GaReO5 [Pnma] by r2SCAN => calculated bandgap energy 3.11 eV
NbPt5Si [P4/mmm], (113) surface by r²SCAN+rVV10 => surface energy 1.96 J/m^2
Pb2BiVO6 [Cmc21], ion: O, by: vacancy, directions: 1 by a learned potential (on structures that it relaxed and DFT didn't) => diffusion barrier of oxygen vacancies along the easiest route, computed with a machine-learning force field (MLFF) 0.43 eV
ZnO [R-3] by HSE06 => magnetic moment per atom 0.00 μB per atom; vs lab value: ZnO (P63mc): saturation moment per atom = 0.0045 μB (298 K, defect-induced, 480 nm sputtered oxygen-tuned film; thicker films diamagnetic, SQUID magnetometry)